Computed values

Task: estimate the vdW-DF2 result for rhombohedral InGeTe (R3̄m, no. 166).
Answer: average volume per atom 36.2 Å^3/atom

Task: estimate the PBEsol result for orthorhombic Ca₃SnF₂ (Cmcm, no. 63) (+1.6% biaxial strain in the (001) plane, other dimensions held) (remark: doubtful).
Answer: static dielectric constant κ 26.0